Computed values

At the r2SCAN+rVV10 level, a 3-atom Sb cluster on W(110), with half a layer of O in threefold hollows (2×1) (lowest heaped or upright form) shows a minimum Sb–Sb distance within the cluster of 2.69 angstrom, a min. distance to a surface oxygen atom of 2.38 angstrom, a Q_Bader of the cluster of 0.30 e, a net spin magnetization of the cluster by Hirshfeld partitioning of 0.0 Bohr magnetons and an adhesion energy of the cluster to the support, without cluster relaxation energy (positive = attractive) of 2.25 eV.